Computed values

K2PbSSe [P21/m], (010) surface, 6.5 Å film; HSE06; calculated Eg^dir: 2.794 eV
3R-copper indium oxide, hafnium at the indium position (Hf_In), 1 out of 7; MACE-MPA-0 (machine-learned potential); substitution energy: -4.9 eV
Sr2InNbO6 [P21/c], germanium at the niobium position (Ge_Nb), 1 out of 4; PBEsol; substitution energy: 6.1 eV
ZrCo4Au [F-43m]; r²SCAN+rVV10; electronic density of states near the Fermi level (within about 0.4 eV): 0.991 states/eV per atom; spin polarization P close to the Fermi level: -55.80 %; largest atomic spin magnetic moment: 1.807 μ_B